First-principles data

formula, system, method, ²⁷Al quadrupolar coupling constant [MHz], local spin population from Voronoi analysis [electrons]
cubic Y2O3, "substitutional aluminum on the yttrium site (AlY), charge -1, spin 1/2, on the Y site with 6 O at a mean 2.28 Å, about C1 symmetry, nucleus: Al with 4 O at 1.85 to 1.89 Å, part of the defect, 3.64 Å from the atom with the most spin", DD-PBE0 on HSE06 geometries, -4.63, 0.004